Simulation summary

r2SCAN+rVV10 gives Cs2Hg3I8 (Cm) a theoretical least direct gap of 2.03 eV.
r2SCANh predicts that 1T-platinum disulphide has a theoretical least direct gap of 2.04 eV.